Computed values

PBE+U predicts that CoO6Y3 [Cmc21, no. 36] has a calculated gap between filled and empty bands at the mesh's k-points, which can be wider than the band gap (0 if under 0.1 eV) of 1.72 eV.
r2SCAN gives a free-standing 2D crystal of InSbTe3 (both in-plane lattice constants changed by -3%) an electron affinity of 4.9 eV.
r2SCAN predicts that LaLuO6Sc2 [P4/mmm, no. 123] has a volume of 13 Å³/atom.
PBEsol predicts that NbReP [Pnma] (on the lattice of NbMnP) has a density of states within about 0.4 eV of the Fermi level of 0.721 states/eV per atom.
PBE predicts that Ag2P2Y [I4/mmm, no. 139] has a density of states within about 0.2 eV of the Fermi level of 0.378 states/eV per atom.
rSCAN predicts that body-centered cubic molybdenum has a density of states within about 0.2 eV of the Fermi level of 0.581 states/eV per atom and a mean Fermi velocity of 8.319 10⁵ m/s.
LAK predicts that PbSe6Sn2Sr [P4/mmm, no. 123] (remark: doubtful: it includes the strain energy of another functional's geometry) has a formation energy of -0.4 eV/atom.
BLYP gives Al3C3Sc [P63/mmc, no. 194] (+2.25% equibiaxial strain in (0001)) an energy relative to the unstrained cell of 14.98 meV/atom and a mean in-plane stress, positive in tension of 8.350 GPa.